Computed values

formula & system & functional & remark & difference in vacancy-mediated diffusion activation energy from Ti self-diffusion, taken as barrier difference less vacancy binding energy [eV] \\
\hline
Pd on Ti's site in amorphous Ti42Si8N50 & mean over sites & PBEsol on r2SCAN geometries & not checked against measurements; a learned potential made the glass; other atoms move most in some hops; some hops differ from the host atom's; only 2 sites gave a value; sites were chosen for an easy hop of the host's atom & -0.06 \\
Sb substituting for Ti in amorphous TiSi & mean over sites & r²SCAN & not checked against measurements; a learned potential made the glass; some hops differ from the host atom's; only 2 sites gave a value; sites were chosen for an easy hop of the host's atom & -0.32 \\